{"compound": "N5 Nb4", "space_group": "I4/m", "system": "ε_biax = -1.6% in the (001) plane", "method": "PBEsol+DMFT", "largest persistent d-electron local moment in the paramagnet [μB]": 0.000, "maximum equal-time d-shell moment [μB]": 1.551, "quasiparticle mass enhancement": 1.065}